Simulation summary

Task: estimate the GGA-PBEsol result for the band of the symmetric N-C stretch of CH2 bonded to C and N (mixed with the Si-N stretch of N bonded to two C and Si; C-C stretch of CH3 bonded to C; one mode per cell) at the reacting site after the step O-H* + SiMe3(NEt2) → O-SiMe2(NEt2)* + CH4 on α-cristobalite SiO2(101) with 4.9 single silanols per nm² (1.6 nm² cell) (remark: the product may have lower forms).
Answer: average bond length for the stretching mode 1.482 angstrom

Task: estimate the rev-vdW-DF2 result for the band of the antisymmetric N-C stretch of CH3 bonded to N (mixed with the rock of CH3 bonded to N; the 2nd highest in wavenumber of 3 such; one mode per cell) at the reacting site after the step Ti(NMe2)4 → Ti(NMe2)3* + NMe2* on uncovered (0001) face of ruthenium (supercell cross-section 1.0 nm²) (remark: the product may have lower forms).
Answer: average bond length for the stretching mode 1.469 angstrom

Task: estimate the r2SCAN+rVV10 result for the band of the symmetric Ge-H stretch of GeH3 bonded to Si (one mode per cell) at the reacting site after the step Ge2H6(g) → GeH3* + GeH3* (at the two atoms of one dimer (bare Si and bare Sn)) on Si(001)-(2×1):H surface (termination intact outside the sites involved) (supercell cross-section 2.4 nm²) (remark: the product may have lower forms).
Answer: average bond length for the stretching mode 1.531 angstrom and Cartesian interatomic force constant along the bond 15.6 eV/Å²

Q: What does r2SCAN+rVV10 give for the band of the antisymmetric C-H stretch of CH2 bonded to C and N (mixed with the C-H stretch of CH3 bonded to N; 2 modes per cell) at the reacting site after the step N-Hf(NH2)(NEtMe)2* + NH3 → N-Hf(NH2)2(NEtMe)* + HNEtMe (earlier: Hf(NEtMe)4 binds at N-H and loses NEtMe as HNEtMe, then NH3 replaces the grafted group's NEtMe with NH2, releasing HNEtMe) on β-Si₃N₄(0001) with 6.0 NH₂/nm² and 6.0 NH/nm² (supercell cross-section 1.5 nm²) (remark: the product may have lower forms)?
A: The average bond length for the stretching mode is 1.106 angstrom, the Cartesian interatomic force constant along the bond is 25.9 eV/Å² and the relative weight of the specified vibration in the band is 62 %.

Task: estimate the rev-vdW-DF2 result for the band of the C-H stretch of CH3 bonded to C (the lower in wavenumber of 2 such; one mode per cell) at the reacting site after the step O-H* + AlEt3 → O-AlEt2* + C2H6 on (1̄11) facet of monoclinic HfO₂ hydroxylated to 2.3 terminal and 2.3 bridging OH sites per nm² (supercell cross-section 1.3 nm²) (remark: the product may have lower forms).
Answer: average bond length for the stretching mode 1.111 angstrom

Task: estimate the r2SCAN+rVV10 result for the band of the antisymmetric N-C stretch of CH3 bonded to N (3 modes per cell) at the reacting site after the step Ge-H* + Hf(NMe2)4 → Ge-Hf(NMe2)3* + HNMe2 on Ge(100)-(2×1), with one H on each dimer atom (1.3 nm² cell) (remark: the product may have lower forms).
Answer: average bond length for the stretching mode 1.447 angstrom and Cartesian interatomic force constant along the bond 20.6 eV/Å²